DFT-LDA run on cubic PbTiO3 in Pm-3m, cubic, relaxed from Pmmm (remark: doubtful: it includes the strain energy of another functional's geometry) finished: energy relative to the P4mm phase = -6.55 meV atom⁻¹
PET-OMAD-S (machine-learned potential) run on Ba2ZrTiO6 in P4mm, tetragonal, starting from the monoclinic Cm structure finished: energy relative to the P4mm phase = 0.00 meV atom⁻¹
GGA-PBE run on BaTiO3 in Amm2 finished: energy relative to the P4mm phase = -2.08 meV atom⁻¹
SevenNet-0 (machine-learned potential) run on Ba2SnTiO6 in P4mm, started as Pm finished: energy relative to the P4mm phase = 0.00 meV atom⁻¹